Crystal & Symmetry & System & Method & Remark & Result \\
\hline
Cr2N (dichromium nitride) & P-31m, trigonal & - & PBE0 & in its own antiferromagnetic order & net moment 0.00 μB/atom \\
wolframite indium tantalate & P2/c, monoclinic & on the r2SCAN structure & HSE06 with spin-orbit coupling & - & theoretical least direct gap 5.50 eV \\